crystal & symmetry & case & functional & remark & result \\
\hline
a free-standing (100) film of 2 cation layers cut from monoclinic (P21/c) Hf0.5Zr0.5O2 & - & Hf and Zr in alternate planes, bare & one-shot HSE06 on r²SCAN+rVV10 orbitals and geometries & not checked against measurements & E$_{surf}$ (mean of both faces) 1.58 J/m²; E$_{rel}$ (reference: bulk monoclinic P21/c) 1352.2 meV per cation \\
amorphous InGaZnO$_4$ with a low mass density of 5.24 g cm⁻³ & - & O atom (bonded to 1 Ga and 2 Zn at 1.82 to 2.07 Å), defect-free, quenched sample 6 & r²SCAN with semicore states & such values missed their lab check; a learned potential made the glass & ¹⁷O NMR quadrupolar coupling parameter C_Q 4.57 MHz \\
monoclinic HfO2 & P21/c & Te on O's site, on the O site with 3 Hf neighbours at a mean 2.08 Å, net spin 1 μB at charge +3 and 0 μB at charge +2, in a metastable form at charge +3 & DD-r²SCAN & it has rearranged away from the named sites; one charge is never the lowest (negative U); such values missed their lab check & full width at half maximum of the emission band at 0 K for electron capture at charge +3 0.52 eV \\
(0001) face of beta-Si$_3$N$_4$ carrying 6.0 NH$_2$ and 6.0 NH groups per square nanometer & - & etch step (*N)2(*NH)Si(OCH3) + HF(g) + H2O(g) → (*N)2(*NH)SiF + CH3OH(g) + H2O(g) (HF replacing OCH3, with H2O as the proton's relay), 1.50 nm² cell & HSE06-D3(BJ)//r²SCAN+rVV10 with a ωB97M-V cluster correction & r2SCAN+rVV10 missed its lab check on barriers; a lower path may exist & E$_{act}$ (adsorbed reactants → TS) 1.71 eV; E$_{TS}$ (relative to separated reactants) 0.51 eV; backward barrier from the surface-bound products 1.81 eV \\